compound; symmetry; functional; volume per atom [Å³ per atom]
Pt9PdRh2; P4/mmm, #123; DFT-r2SCAN; 15.1
Ho2SiAt2; R-3m, #166; r2SCAN+rVV10; 33.0
InSr8Ba2; C2/m, #12; DFT-r2SCAN; 52.9
InAu4Ag2; I4/mmm, #139; DFT-r2SCAN; 19.2
ScCuCsF6; Imma, #74; r2SCAN+U; 16.6
Pm6NiSi2S14; P3; DFT-r2SCAN; 21.8
MnMgSc2C; P4/mmm, #123; DFT-r2SCAN; 17.0
Ba12Cl5F19; P-62m, #189; DFT-r2SCAN; 20.3
Au2Cs6O; P2_1/c, #14; DFT-r2SCAN; 49.6
RuFeTe4; P2/m, #10; DFT-r2SCAN; 22.2
AlRh3; P6_3/mmc, #194; DFT-r2SCAN; 13.7
ZnAl4; R-3m; DFT-r2SCAN; 15.7